DFT results

Formula	Symmetry	Case	Method	Remark	Si–O nearest-neighbour bond length for charge +2 [angstrom]	Si dopant offset from the lattice site at q = +2 [angstrom]
HfZrO₄	P2₁, #4	substitutional Si impurity at the Zr site, ordered phase of the alloy	r2SCAN meta-GGA	this charge state isn't settled	1.68	0.24